Computed values

crystal	case	method	remark	result
amorphous indium zinc oxide with an atomic In:Zn ratio of 1:3	In atom (bonded to 6 O; to 5 O without the defect; 2.72 Å from the defect) at interstitial H (charge +1; as a hydroxyl; nearest metals Zn at 2.1 Å, Zn at 2.4 Å, In at 2.6 Å, In at 2.7 Å and Zn at 2.7 Å)	HSE06 on r2SCAN geometries	such values missed their lab check, which had only other elements; a learned potential made the glass; includes a lasting rearrangement of the glass; the sign means little, as η is near 1	¹¹⁵In quadrupolar coupling constant C_Q -204 MHz
B3 aluminium arsenide	vanadium-on-Al substitution, defect conc. 1E20/cm³, zero charge, 2 unpaired e⁻	HSE06 (partly with r2SCAN force constants) + T-matrix and Boltzmann transport	the same calculation in r2SCAN missed its lab check; leaves out scattering by the defect's spin or reorientation	200 K lattice thermal conductivity 80.3 W/mK; 400 K lattice thermal conductivity 43.6 W/mK; 600 K lattice thermal conductivity 29.8 W/mK